First-principles data

According to PBE, MoAl5 [P6322] has a formation energy from the elements of -0.24 eV atom⁻¹.
At the PBE+D3(BJ) level, GaInS3 [R3c, No. 161] shows a formation energy from the elements of -0.64 eV atom⁻¹.
At the LDA level, a 2D sheet of S6ScTa [Pm, No. 6] (1 monolayer) shows a formation energy from the elements of -1.14 eV atom⁻¹.
According to rev-vdW-DF2, BP [P63/mmc, No. 194] has a formation energy from the elements of -0.02 eV atom⁻¹. Measurements on BP (cubic, F-43m) find a formation enthalpy of -0.5985 eV/atom (298 K).
At the PBE level, S4Se2Sn3 [P3m1, No. 156] (remark: doubtful: it includes the strain energy of another functional's geometry) shows a formation energy from the elements of -0.33 eV atom⁻¹.
At the r2SCAN level, AlGa2InO6 [R3, No. 146] shows a formation energy from the elements of -2.28 eV atom⁻¹.
At the PBEsol level, Al2CoCu [P4/mmm] shows a formation energy from the elements of -0.42 eV atom⁻¹.
According to PET-MAD-S 1.6 (machine-learned potential), Y2Ga4ScAlN8 [P3m1] has a formation energy from the elements of -1.06 eV atom⁻¹.
At the r2SCAN level, CNV2 [P4/mmm, No. 123] (remark: doubtful: it includes the strain energy of another functional's geometry) shows a formation energy from the elements of -0.87 eV atom⁻¹.
According to AM05, GeO4Ti [Pmmm, No. 47] has a formation energy from the elements of -2.41 eV atom⁻¹.
At the PBEsol level, Pd3PtS4Se4 [P-1, No. 2] shows a formation energy from the elements of -0.29 eV atom⁻¹.
According to PBEsol, a sheet of In2GaSe3 has a formation energy from the elements of -0.48 eV atom⁻¹.
According to PET-OMat-S (machine-learned potential), MoTaW3 [Fmm2, No. 42] has a formation energy from the elements of -0.05 eV atom⁻¹.
At the r2SCAN+D4 level, BeZn2SSe2 [P3m1] (remark: doubtful: it includes the strain energy of another functional's geometry) shows a formation energy from the elements of -0.88 eV atom⁻¹.
At the PBEsol level, AlO6Pb2Ta [Fm-3m, No. 225] shows a formation energy from the elements of -2.32 eV atom⁻¹.
According to SevenNet-0 (machine-learned potential), AlAs3Ga2 [Imm2, No. 44] has a formation energy from the elements of -0.40 eV atom⁻¹.
At the rev-vdW-DF2 level, PdS6Ta2 [C2/m, No. 12] shows a formation energy from the elements of -1.07 eV atom⁻¹.
At the PET-OMat-S+D3(BJ) (machine-learned potential) level, a 2D sheet of SSb4Se2Te3 [Cm, No. 8] (1 monolayer) shows a formation energy from the elements of -0.12 eV atom⁻¹.
At the LDA level, Bi2Sb2Se3Te3 [Cm, No. 8] (remark: doubtful: it includes the strain energy of another functional's geometry) shows a formation energy from the elements of -0.19 eV atom⁻¹.
At the r2SCAN+rVV10 level, SnHf3O8 [P2] (remark: doubtful: it includes the strain energy of another functional's geometry) shows a formation energy from the elements of -3.46 eV atom⁻¹.
According to PBE+D3(BJ), As4CsO8Rb3 [Pm, No. 6] has a formation energy from the elements of -1.52 eV atom⁻¹.
According to PBEsol, FeNi2Ti2Zr [P21/m, No. 11] has a formation energy from the elements of -0.40 eV atom⁻¹.
At the LDA level, Ni3PdSi4 [Pm, No. 6] (remark: doubtful: it includes the strain energy of another functional's geometry) shows a formation energy from the elements of -0.58 eV atom⁻¹.
According to optB88-vdW, BiGeSbTe4 [R3m, No. 160] (remark: doubtful: it includes the strain energy of another functional's geometry) has a formation energy from the elements of -0.15 eV atom⁻¹.
At the PBE level, CsH6KMn [F-43m, No. 216] (remark: doubtful: it includes the strain energy of another functional's geometry) shows a formation energy from the elements of -0.23 eV atom⁻¹.
At the PBE level, NiPd3Pt2Si3 [Amm2, No. 38] shows a formation energy from the elements of -0.69 eV atom⁻¹.
At the LDA level, Ca3GeS [Pnma, No. 62] (remark: doubtful: it includes the strain energy of another functional's geometry) shows a formation energy from the elements of -1.26 eV atom⁻¹.
According to PBEsol, L12 ScIr3 [Pm-3m] has a formation energy from the elements of -0.59 eV atom⁻¹.
According to rVV10, Ru2GeSi [P4/mmm] (remark: doubtful: it includes the strain energy of another functional's geometry) has a formation energy from the elements of -0.29 eV atom⁻¹.
At the PBEsol level, CoGe2Pd3Si2 [Pm, No. 6] shows a formation energy from the elements of -0.49 eV atom⁻¹.
At the PBE+D3(BJ) level, ReSe4W [Cm, No. 8] shows a formation energy from the elements of -0.33 eV atom⁻¹.
At the LDA level, Ge2Si2TiV [C2, No. 5] (remark: doubtful: it includes the strain energy of another functional's geometry) shows a formation energy from the elements of -0.46 eV atom⁻¹.